Calculated properties

S2 Te1 Zn3 (Cc) by r²SCAN -> high-frequency dielectric constant 6.35, ionic contribution to the dielectric constant 3.27, index of refraction (n) 2.52, Δn 0.017, reflectance R (hν < E_g) 0.186, electronic polarizability α_e 20.4 Å³ per formula unit
W2N (P63/mmc) by r²SCAN -> axial thermal expansivity (1/a)(da/dT) at 300 K 6.0 ppm/K, axial thermal expansivity (1/b)(db/dT) at 300 K 6.0 ppm/K, linear thermal expansion coefficient along the c axis at 300 K 2.1 ppm/K
Li2P2S6 (C2/m) by r²SCAN -> position of the strongest Raman peak 417 cm^-1, area percentage of the strongest Raman peak 41, scattering efficiency of the strongest Raman-active phonon 2500 ×10⁻⁹ per cm per sr, sum of the scattering efficiencies of all Raman lines 6200 ×10⁻⁹ per cm per sr, average electronic dielectric constant 4.66
Co1 Ga1 Mg1 O4 (P4₁22) by r²SCAN+U (remark: without LO-TO splitting) -> top zone-centre optical mode 743 cm^-1